Computed values

Mn_2/α-cristobalite SiO₂(101), F coverage 4.9 per nm², lowest-energy structure found, unreacted with the surface by r²SCAN+rVV10 (remark: this method missed its lab check; rests on an intact structure that is metastable against reacting with the surface) => binding energy per atom against isolated adatoms (positive if bound) 0.54 eV, energy to detach one atom as an isolated adatom 1.07 eV, binding energy per atom against free atoms (positive if bound) 0.69 eV
reaction Rh(MeCp)* + O* → Rh(cyclo[C(CH2)CHCHCHCH])* + OH* on Rh(100) by r²SCAN+rVV10//rev-vdW-DF2 (remark: this method puts whole depositions too far uphill; a ligand is bound by another atom than usual; an adsorbate's ring lies on the surface, and has nearly left its metal) => reaction energy (each species adsorbed separately) -0.47 eV